Relaxed structures from a DFT study of the aqueous equilibrium [Ge(HPO4)(OH)4]²⁻ + H3PO4 ⇌ [Ge(HPO4)(H2PO4)(OH)3(H2O)]²⁻; ligand, in any protonation state: phosphate

They can include metastable forms and fragments. Learned potentials proposed many of the starting structures.

A dissolved species (1 Ge, 6 H, 11 O and 2 P atoms, charge -2, singlet), relaxed in B3LYP-D4 in a continuum of water:
20
pbc="F F F"
Ge -0.326 -0.858 -0.007
O -2.097 -0.231 -0.248
P -2.523 1.239 -0.644
O -1.606 1.753 -1.725
O -4.003 1.301 -0.851
O -2.125 2.118 0.682
O 1.481 -1.617 0.287
P 2.802 -0.813 0.289
O 4.049 -1.574 0.525
O 2.866 -0.064 -1.116
O 2.627 0.319 1.4
O 0.274 -0.19 -1.578
O -0.022 0.191 1.445
O -0.973 -2.516 0.145
H -0.323 0.563 -1.832
H -2.788 2.048 1.389
H 1.937 0.047 -1.477
H 1.654 0.49 1.558
H -0.658 0.933 1.463
H -0.245 -3.14 0.294

A dissolved species (1 Ge, 4 H, 10 O and 2 P atoms, charge -2, singlet), relaxed in B3LYP-D4 in a continuum of water:
17
pbc="F F F"
Ge -0.061 0.981 1.114
O 3.204 -1.487 0.246
P 1.837 -1.074 -0.179
O 0.682 -2.013 0.079
O 1.878 -0.676 -1.722
O 1.489 0.338 0.546
O -1.323 0.967 -0.127
P -1.647 0.044 -1.42
O -0.49 0.174 -2.381
O -3.009 0.417 -1.895
O -1.696 -1.441 -0.833
O -0.508 0.007 2.52
O 0.124 2.702 1.453
H 0.973 -0.352 -2.046
H -0.793 -1.751 -0.5
H -1.347 0.294 2.918
H 0.687 2.87 2.227

A dissolved species (1 Ge, 8 H, 12 O and 2 P atoms, charge -2, singlet), relaxed in B3LYP-D4 in a continuum of water:
23
pbc="F F F"
Ge -0.09 -0.815 0.884
O 0.258 1.05 0.598
P 1.101 1.857 -0.439
O 0.256 2.36 -1.585
O 2.343 1.073 -0.819
O 1.529 3.2 0.352
O -0.415 -1.012 -1.015
P -1.54 -0.609 -1.998
O -2.024 -1.712 -2.871
O -2.703 0.027 -1.127
O -0.994 0.559 -2.914
O -1.871 -0.325 1.243
O 0.561 -0.691 2.613
O 1.867 -1.187 0.249
O -0.342 -2.638 1.039
H -0.506 1.298 -2.402
H 2.118 3.031 1.106
H -2.499 -0.061 -0.124
H -2.33 -1.087 1.63
H 0.777 0.233 2.808
H 2.419 -1.306 1.039
H 2.203 -0.335 -0.209
H -0.12 -2.91 1.941

A dissolved species (1 Ge, 8 H, 12 O and 2 P atoms, charge -2, singlet), relaxed in B3LYP-D4 in a continuum of water:
23
pbc="F F F"
Ge 0.815 -0.633 -0.674
O 1.383 1.153 -0.757
P 0.663 2.45 -0.224
O 1.531 3.651 -0.382
O 0.138 2.153 1.182
O -0.608 2.647 -1.206
O -1.015 -0.141 -0.65
P -2.177 -0.372 0.409
O -2.277 1.028 1.185
O -3.485 -0.62 -0.266
O -1.687 -1.447 1.379
O 2.496 -1.327 -0.494
O 0.684 -0.973 -2.454
O 0.085 -2.515 -0.161
O 0.812 -0.367 1.426
H -1.396 1.501 1.264
H 0.643 0.617 1.548
H -1.112 1.811 -1.27
H 1.551 -1.232 -2.804
H 2.843 -1.15 0.392
H 0.001 -0.809 1.779
H -0.656 -2.367 0.51
H 0.768 -3.059 0.267

A dissolved species with 12 outer waters (1 Ge, 30 H, 23 O and 2 P atoms, charge -2, singlet), relaxed in B3LYP-D4 in a continuum of water:
56
pbc="F F F"
Ge 0.112 -0.578 -0.683
O -1.504 0.388 -0.787
P -1.758 1.884 -0.38
O -0.686 2.768 -0.983
O -3.197 2.212 -0.705
O -1.527 1.939 1.205
O 1.776 -1.618 -0.56
P 3.138 -1.078 -0.099
O 4.248 -2.068 -0.06
O 3.514 0.131 -1.055
O 2.904 -0.455 1.352
O 1.002 0.568 -1.767
O 0.292 -0.282 1.115
O -0.725 -2.017 -1.298
H 0.546 1.436 -1.759
H -2.229 1.434 1.74
H 2.674 0.525 -1.432
H 1.927 -0.262 1.484
H -0.209 0.519 1.375
H -0.16 -2.834 -1.315
O 6.59 -0.869 1.05
H 6.142 -0.116 1.492
H 5.849 -1.361 0.64
O -3.1 -2.36 0.129
H -2.698 -2.257 1.018
H -2.323 -2.274 -0.469
O -1.676 -1.74 2.498
H -1.378 -2.315 3.218
H -0.864 -1.364 2.091
O -3.29 0.533 2.522
H -2.773 -0.293 2.661
H -3.904 0.31 1.781
O -4.751 3.349 1.259
H -4.61 2.771 2.024
H -4.185 2.954 0.554
O -3.568 2.53 -3.454
H -2.662 2.846 -3.658
H -3.531 2.39 -2.481
O -0.856 3.363 -3.638
H -0.761 3.189 -2.668
H -0.77 4.323 -3.731
O 0.608 -4.384 -1.457
H 0.172 -5.043 -0.896
H 1.565 -4.43 -1.209
O 5.021 1.214 2.207
H 4.199 0.721 2.009
H 5.06 1.253 3.175
O -4.685 -0.056 0.196
H -4.124 -0.854 0.046
H -4.22 0.682 -0.252
O 3.289 -4.577 -0.8
H 3.802 -4.877 -1.565
H 3.682 -3.707 -0.556
O 1.708 2.928 0.47
H 2.042 2.019 0.439
H 0.86 2.887 -0.027

A dissolved species with 12 outer waters (1 Ge, 32 H, 24 O and 2 P atoms, charge -2, singlet), relaxed in B3LYP-D4 in a continuum of water:
59
pbc="F F F"
Ge 0.183 -0.726 1.128
O 0.531 1.103 0.793
P 1.313 1.954 -0.243
O 0.359 2.635 -1.21
O 2.399 1.118 -0.9
O 1.979 3.11 0.637
O -0.683 -0.783 -0.6
P -1.933 -0.107 -1.182
O -2.838 -1.065 -1.886
O -2.666 0.652 -0.004
O -1.479 1.015 -2.202
O -1.364 -0.153 2.018
O 1.313 -0.662 2.631
O 1.824 -1.195 0.028
O -0.159 -2.545 1.229
H -0.78 1.652 -1.842
H 2.376 2.711 1.46
H -2.24 0.396 0.901
H -1.931 -0.894 2.34
H 0.789 -0.72 3.445
H 2.535 -1.603 0.595
H 2.202 -0.344 -0.379
H 0.019 -2.876 2.121
O 3.489 -2.08 1.937
H 3.419 -3.03 2.114
H 2.757 -1.661 2.454
O 2.322 0.129 -3.447
H 1.9 -0.747 -3.3
H 2.38 0.506 -2.538
O -1.543 2.489 2.893
H -1.619 2.918 2.013
H -1.466 1.532 2.678
O 2.71 1.692 2.812
H 3.616 1.498 3.094
H 2.248 0.817 2.727
O -1.92 3.436 0.235
H -1.083 3.302 -0.265
H -2.389 2.594 0.083
O -3.295 -2.048 2.595
H -3.144 -2.719 3.277
H -3.176 -2.526 1.738
O -1.351 -2.612 -3.554
H -1.981 -2.163 -2.937
H -1.761 -3.454 -3.8
O 1.078 2.629 -3.934
H 1.447 1.721 -3.95
H 0.834 2.743 -2.99
O -2.603 -3.231 0.19
H -1.682 -3.021 0.488
H -2.774 -2.607 -0.541
O 0.78 3.211 4.225
H 1.497 2.709 3.787
H -0.035 2.961 3.728
O 1.265 -2.353 -2.631
H 1.252 -2.071 -1.697
H 0.324 -2.479 -2.886
O -1.01 -0.107 -4.862
H -1.108 -1.04 -4.583
H -1.122 0.385 -4.028
